First-principles data

α-GaN, mercury at the gallium position, charge 0, spin 1/2, about Cs symmetry, nucleus: Ga with 4 N at 1.92 to 1.95 Å, 4.79 Å from the atom with the most spin, mean of 2 alike | HSE06 hybrid DFT (remark: the isotropic part lacks core polarization) | Fermi contact term for ⁶⁹Ga: -9.84 MHz | Ga-69 dipolar hyperfine constant A_dip (A∥ = A_iso + 2A_dip): 0.75 MHz